Simulation summary

r2SCAN with HSE06 band edges run on magnesium zinc selenide (MgZn₃Se₄) in P4̄3m, Ir on the Zn site (IrZn), an ordered alloy, in the growth that favours it most, with chemical potentials relative to the elements of 0 eV for Ir and -1.08 eV for Zn (remark: not checked against measurements) finished: energy of defect formation with the Fermi level at the gap centre = 2.54 eV
PBEsol ΔSCF on r2SCAN+rVV10 geometries run on NiSi(010) (clean surface, Pnma indexing, b = shortest axis), surface Si atom (bonded to 4 Ni, and to N of the adsorbate; level with the adsorbate-free surface's top heavy atom) beside intact adsorbed pyrrole, coverage 0.89 per nm² (remark: its lab check passed, but had no case like this; the thin slab distorts; the surface is metastable, as it has a lower form) finished: binding energy of the Si 2p3/2 photoemission line (zero at the Fermi level, calibrated using one measured line) = 100.00 eV, binding energy offset of the silicon 2p3/2 photoemission peak from the substrate's own peak = 0.24 eV
DD-RSH-CAM run on alpha-alumina, Pt on the Al site (PtAl) (remark: a further charge may be stable) finished: lowest value of q among the stable charge states = -5 e
DD-PBE0 on HSE06 geometries run on zinc blende gallium phosphide in F4̄3m, Nb on the Ga site (NbGa), charge +1, spin 1/2, about D2d symmetry, nucleus: P with 4 Ga at 2.35 to 2.36 Å, 5.96 Å from the atom with the most spin, mean of 8 alike finished: Voronoi spin population of the atom = 0.003 electrons
r2SCAN meta-GGA run on amorphous phase of In-Ga-Zn-O with 2:3:1 cation stoichiometry, Zn atom (bonded to 4 O; to 3 O without the defect; 2.38 Å from the defect) at interstitial H (charge -1; as a hydroxyl; nearest metals Zn at 2.4 Å, Zn at 2.5 Å, In at 2.6 Å, Ga at 2.9 Å and Ga at 3.3 Å) (remark: such values missed their lab check; a learned potential made the glass; metals trap two of the electrons, and in HSE06 such forms are almost never as stable as charge +1; includes a lasting rearrangement of the glass) finished: ⁶⁷Zn quadrupolar coupling constant C_Q = 28.6 MHz, η_Q = 0.59
RPBE run on lone copper atom on cobalt (0001) carrying 25% of a monolayer of carbon (remark: the added element's arrangement is assumed) finished: d_TS(ad–C), shortest, lowest-barrier hop = 2.00 Å, atoms-in-molecules (AIM) charge at the saddle point of the minimum-barrier hop = 0.39 e
RPBE//rev-vdW-DF2 run on the reaction MoO2Br2* → MoO2Br* + Br* on Si-terminated tetragonal MoSi2(112) precovered with 12.1 O per nm², 1.24 nm² cell (remark: the surface itself rearranges; the layer rearranges into a higher form than its reference, and a lower one may exist; the layer has a lower arrangement that the search missed; may include a further rebuilding of the surface) finished: reverse reaction barrier with respect to separately adsorbed products = 2.80 eV
HSE06 on r2SCAN geometries run on amorphous indium-zinc oxide (1:5 In:Zn), O atom (bonded to 1 In and 3 Zn at 1.91 to 2.23 Å), defect-free, quenched sample 4 (remark: such values missed their lab check; a learned potential made the glass) finished: C_Q(¹⁷O) = 2.70 MHz